Computed values

interstitial H near the Si(001)/HfO2 interface, interface 2, a-HfO2 on the lower Si(001) face, 0.6 Å into the HfO2, charge +1: bonded to 1 O, charge -1: bonded to 1 Si; HSE06 (remark: one site in one model); net spin magnetic moment in charge state 0 1 Bohr magnetons; length of the shortest bond formed by the H atom, with Si, charge state 0 1.498 Å; IAO partial charge on H (charge state 0) -0.07 e; largest atomic Hirshfeld spin population, on Si, charge state 0 0.30 Bohr magnetons
B occupying an interstitial site under the Ni-terminated (100) surface of delta-Ni2Si, axis convention b < a < c, θ(B) = 1.9 nm⁻², preferred site between 2.15 and 4.3 Å deep; rev-vdW-DF2 (remark: this method missed its lab check on pure metals; a host atom moved far off its site; metastable, as a structure with a displaced host atom lies lower); energy difference ΔE with respect to B at the surface adsorption site 1.09 eV
(101) surface of α-cristobalite SiO2 with a single-silanol density of 4.9 nm⁻², N atom (in C10H26MoN3O; bonded to C and Mo) of the adsorbed product of the step O-Mo(NtBu)2(NMe2)* + H2O → O-Mo(NtBu)(NHtBu)(NMe2)(OH)* (earlier: Mo(NtBu)2(NMe2)2 binds at O-H and loses NMe2 as HNMe2), 0.61 nm⁻² coverage; HSE06 ΔSCF on r²SCAN+rVV10 geometries (remark: its lab check passed, but had no case like this; the product may have lower forms); binding energy Eb of the nitrogen 1s level with respect to the vacuum level of the surface without adsorbates (calibrated to one measured line) 403.96 eV
ZrCp(NMe2)3 adsorbed on bare Si0.5Ge0.5(100), with buckled dimers (p(2×2)), coverage 0.82 per nm², intact; RPBE-D3//r²SCAN+rVV10 (remark: the same calculation in r2SCAN+rVV10 missed its lab check; partly dissociated, with a bond stretched by over 18%; one random arrangement of the alloy); electronic adsorption energy ΔE_ads, exothermic negative -2.34 eV
orthorhombic rhodium silicide (Pnma), osmium diffusion via vacancies, substitutional on the Rh site, paired with a Rh vacancy, b < a < c setting; optB86b-vdW on r²SCAN geometries (remark: not checked against measurements; activation energies built on it missed their lab check); Em along [010] 3.13 eV; upper bound on Em for in-plane migration in (001) 3.14 eV; upper bound on the 3D migration barrier 3.90 eV; maximum saddle-point energy of the dopant-moving jumps, with the lowest dopant–vacancy pair as zero 3.13 eV
amorphous gallium zinc oxide with an atomic Ga:Zn ratio of 2:1, O atom (bonded to 2 Ga and 1 Zn; 2.69 Å from the defect) at an O vacancy with one H 4.1 Å away (charge -1; as H on metal; the missing O was bonded to 2 Ga and 1 Zn; the metals nearest to the vacant site are Zn at 1.3 Å, Ga at 1.4 Å, Ga at 2.5 Å, Ga at 3.3 Å and Ga at 3.7 Å); r²SCAN (remark: not checked against measurements; a learned potential made the glass; metals trap two of the electrons; includes a lasting rearrangement of the glass; without the cell's charged background, about 0.2 eV higher per unit of positive charge; with the core hole its sign may differ); initial-state O 1s core-level binding energy shift relative to the O average in the defect-free film -0.34 eV; initial-state contribution to the O 1s binding energy shift, referenced to the same atom with no defect present 0.29 eV
a shorted capacitor of polar (Pca21) Hf0.5Zr0.5O2 (111) between Rh(111) electrodes, 6 cation planes thick, ordered alloy, fcc Rh strained to fit the film, abrupt single-domain model, polarization counted from cubic fluorite, with 1/2 O removed and 1/2 N added for each outermost cation at its top interface, polarized away from the top interface, at the interface that the polarization points away from; r²SCAN+rVV10 (remark: not checked against measurements); number of contacts from film Hf to electrode Rh, normalized by interface area 15.5 per nm²; minimum distance between Hf in the film and Rh in the electrode 2.75 Å; average Hf–Rh contact length (Hf in the film, Rh in the electrode) 3.27 Å; number of contacts from film Zr to electrode Rh, normalized by interface area 15.5 per nm²; minimum distance between Zr in the film and Rh in the electrode 2.90 Å; average Zr–Rh contact length (Zr in the film, Rh in the electrode) 3.30 Å
cubic Mo3Al (Pm-3n), W dissolved, Δμi ≤ 0 and vacancy E_f ≥ 0 as the only bounds on the rich limits, no limits from other compounds; RPBE on r²SCAN geometries (remark: the same calculation in r2SCAN missed its lab check); equilibrium Ea for Mo-vacancy-assisted diffusion from the ground-state site, Mo-rich 6.31 eV; equilibrium activation energy Q for diffusion via Mo vacancies in the Al-rich limit, measured from its lowest-energy site 6.01 eV